WMo2O8 (P-3m1), -1.5% biaxial strain in the (0001) plane by r2SCAN+rVV10 -> εzz (z normal to the (0001) plane) 2.940 %
Ti3Cr2Si2C7 (R3m, no. 160) by r2SCAN -> net magnetization 0.28 μB/atom
ordered CdS0.8Se0.2 (Cm, no. 8), +4.5% strain along the [010] axis, no transverse cell relaxation by PBEsol -> min. optical phonon freq. at Γ (imag. as negative) 44.37 cm-1
CaMgBiH (P4/nmm, no. 129) by HSE06 -> E_form -0.61 eV atom⁻¹
TeSe3O8 (Ama2, no. 40) by optB88-vdW -> computed direct gap Eg,dir 3.508 eV
NaLiBeS2 (Ima2, no. 46) by optB88-vdW (remark: doubtful: it includes the strain energy of another functional's geometry) -> ΔE_mix vs. Ibam Na2BeS2 and Ibam Li2BeS2 22.51 meV atom⁻¹
Sn2MoSiO6 (R3, no. 146) by rVV10 -> E_form -1.90 eV atom⁻¹
ZrNb2Si2 (P4/mbm, no. 127) by HSE06 -> electronic DOS in a window of about ±0.2 eV centered on the Fermi energy 0.182 states/eV per atom, Hill-averaged shear modulus GH 130.3 GPa, E_Hill 317.8 GPa, single-crystal elastic constant C11 388.3 GPa, single-crystal elastic constant C12 91.92 GPa, single-crystal elastic constant C13 104.0 GPa
La2CuNi2 (Immm, no. 71) by PBEsol -> electronic DOS in a window of about ±0.2 eV centered on the Fermi energy 0.806 states/eV per atom, Hill-averaged shear modulus GH 19.60 GPa, E_Hill 54.60 GPa, polarization-averaged intraband plasma energy 3.827 eV, orientationally averaged ρλ figure of merit 12.57 10⁻¹⁶ Ω m², Poisson's ratio νH in the Hill approximation 0.393
ZnNS3 (C2/m, no. 12) by HSE06+D3(BJ) -> mean atomic volume 16.5 Å³/atom
MgZn2Sc2O6 (R3m), on the lattice of MgZn2In2O6 by PBEsol -> computed direct gap Eg,dir 2.278 eV
Ta3Ni (Pm-3n, no. 223) by MACE-MPA-0 (machine-learned potential) -> Poisson's ratio νH in the Hill approximation 0.289, vL (polycrystal) 4.296 km/s, polycrystalline transverse sound velocity 2.340 km/s, elastic-constant Debye temperature TD 307.5 K